First-principles data

ZnRuPt$_{3}$ in P2/m, monoclinic, 1 + 1 superlattice by r²SCAN => mean distance from Zn to its 12 nearest neighbours 2.715 Å, mean distance from Ru to its 12 nearest neighbours 2.717 Å